First-principles data

harmonic transition-state theory on optB88-vdW//rev-vdW-DF2 run on the reaction MoCl5* → MoCl4* + Cl* on Mo(110) (remark: the same calculation in rev-vdW-DF2 missed its lab check on barriers; the path may rise further; it probably has a faster way to split; only an estimate, as no saddle converged; further bonds break past the saddle) finished: log10 of the rate constant of the forward reaction in s⁻¹ at 200 °C = 13.0, log10 of the rate constant of the forward reaction in s⁻¹ at 300 °C = 12.9, log10 of the rate constant of the forward reaction in s⁻¹ at 400 °C = 12.8, log10 of the backward rate constant in site⁻¹ s⁻¹ at 300 °C and unit coverages = 0.6, log10 of the reactive sticking probability at 300 °C = 0.0
ωB97M-V//r2SCAN+rVV10 run on amorphous Si3N4 with 4.3 NH2 and 4.3 NH per nm², reaction [CHO2]* + Ru(tmm)(CO)3 → [CHO2]Ru(tmm)(CO)2* + CO (Ru(tmm)(CO)3 = tricarbonyl(trimethylenemethane)ruthenium) at a full inhibitor layer of HCOOH (bound by HCOOH + NH2* → CHO2* + NH3; 4.3 per nm²), less one molecule per cell,, 1.16 nm² cell (remark: not checked against measurements; its edge-sharing tetrahedra may be unusually reactive; one patch of a glass that a learned potential made; the slab has a lower form) finished: ETS − E(separated reactants) = 0.90 eV, surface reaction barrier starting from the adsorbed state = 1.59 eV, reaction energy with the products still adsorbed, referenced to the separated reactants = 0.27 eV, ΔE_rxn (separated reactants → separated products) = 0.52 eV
ωB97M-V//ωB97X-D3(BJ) run on gas-phase dissociation Ge(OH)(OtBu)⁺ → Ge(OtBu)⁺ + OH (remark: not checked against measurements) finished: fragmentation energy at 0 K = 1.59 eV
DFT (r2SCAN) run on face-centred cubic iridium (111) with 7.8 × 10¹⁸ fluorine atoms per m², deposited randomly and annealed, arithmetic mean, n = 2 samples, simulation cell 102 Å² in area (remark: not checked against measurements) finished: k∥-conserving fraction of electron reflection = 0.45, fraction of electron reflection that is interband = 0.49
LDA on r2SCAN+rVV10 geometries run on unsupported (111) nanosheet comprising 2 cationic layers of orthorhombic Pca21-HfO₂, bare slab, polar direction along c (remark: not checked against measurements; includes the effect of the field from its faces' net charge) finished: surface excess energy per unit area relative to the parent crystal, averaged over both sides = 1.526 J m-2, E_rel (reference: bulk monoclinic P21/c) = 1117.8 meV per cation
r2SCAN+rVV10 run on Y-doped wurtzite GaN with Y on 16.7% of cation sites, (0001) film, -1% biaxial strain, Ga₄₀Y₈N₄₈ SQS cell, homogeneous polarization switching via the h-BN-like structure (remark: not checked against measurements) finished: barrier height for polarization switching = 491.4 meV per formula unit, ΔE(reversed − initial), same dopant site occupancy = 3.9 meV per formula unit
DFT (r2SCAN) run on amorphous InGaZnO4 (cooled at 3 K/ps), H on metal at an O vacancy holding one H (charge -1; with two electrons trapped on metals) (remark: such values missed their lab check, which had only other elements; a learned potential made the glass; some sites may ionize in a larger cell; some sites include a lasting rearrangement of the glass; most sites are probably less stable than at charge +1) finished: site-averaged ²H NMR quadrupolar coupling magnitude C_Q (19 sites) = 0.061 MHz, ²H quadrupole coupling e²qQ/h (C_Q), smallest magnitude among 19 sites = 0.039 MHz, largest ²H NMR quadrupolar coupling magnitude C_Q in a set of 19 sites = 0.090 MHz, 1σ spread in the magnitude of C_Q(²H) across 19 sites = 0.016 MHz, size of the quadrupole coupling C_Q of ²H (mean over the 3 sites where it's bonded to 1 Ga) = 0.085 MHz, size of the quadrupole coupling C_Q of ²H (mean over the 4 sites where it's bonded to 1 Ga and 1 Zn) = 0.070 MHz
B3LYP-D4/C-PCM with 12 explicit outer waters run on aqueous [Mn(C2H4NO2)(H2O)4]⁺, octahedral, sextet, ligand bound by 1 amine N and 1 carboxyl O; ligand, in any protonation state: glycinate finished: mean coordination bond length ⟨Mn–O(carboxyl)⟩ = 2.194 Å, dav(Mn–N_amine) = 2.256 Å, mean Mn–O(water) bond distance = 2.241 Å, count of donated hydrogen bonds to outer-sphere water = 9, total number of HBs accepted from the outer solvating waters = 6
RPBE//rev-vdW-DF2 run on SiCH₃* dissociation to CH₃* and Si* on CoSi(100) with mixed Co/Si termination (remark: not checked against measurements) finished: reaction energy with each species adsorbed separately = 0.33 eV
r2SCAN-D4//ωB97X-D3(BJ) run on the gas-phase dissociative electron attachment e⁻ + FeCpEt(CO) → FeEt(CO) + Cp⁻ (remark: not checked against measurements; a ground state's spin is unsure) finished: thermochemical threshold at 0 K = 1.88 eV
r2SCAN+rVV10 run on methylated a-SiO₂ slab modeling SiOCH, bearing 2.8 Si-CH₃ groups and 1.4 OH groups per nm², reaction OH* + pyrrole → NC4H4* + H2O, slab cell with a surface area of 1.45 nm² (remark: not checked against measurements; one patch of a glass that a learned potential made; the slab may have a lower form) finished: reaction energy with the products still adsorbed, referenced to the separated reactants = 0.01 eV, ΔE_rxn (separated reactants → separated products) = 0.39 eV, byproduct desorption energy, E_des = 0.38 eV
r2SCAN on PBEsol geometries run on amorphous solid AuAl₂, melted and then quenched (remark: a learned potential made the glass) finished: DOS at the Fermi level = 0.29 states/(eV atom), energy above the Fm-3m crystal = 0.264 eV/atom